formula & space group & functional & result \\
\hline
B2 Ni2 Tc1 & #47 & r2SCAN & density 8.65 g/cm³; energy above competing phases 41 meV/atom; cohesive energy 5.89 eV/atom; states at Fermi level 0.44 per eV per atom \\
Eu1 O4 Pr1 Ti1 & #33 & r2SCAN+U & density 6.93 g/cm³; energy above competing phases 29 meV/atom \\